Calculated properties

## (101) face of alpha-cristobalite SiO₂ carrying 4.9 hydroxyls per square nanometre as single silanols, surface O atom (bonded to Si, and to Si of the adsorbate; 0.4 Å below the adsorbate-free surface's top heavy atom) beside the adsorbed product of the step O-H* + SiPh(OMe)3 → O-SiPh(OMe)2* + MeOH, coverage 0.61 × 10¹⁴ cm⁻²
r2SCAN ΔSCF on r2SCAN+rVV10 geometries results
remark: its lab check passed, but had no case like this; the product may have lower forms
O 1s XPS binding energy referred to the vacuum level of the surface before adsorption and calibrated to a single measured peak: 537.98 eV
ΔBE(O 1s) vs. the substrate peak: 0.01 eV
O 1s core-level shift excluding final-state screening, relative to the same line of the substrate: 0.13 eV
final-state (screening) contribution to the O 1s binding energy shift from the substrate line: -0.12 eV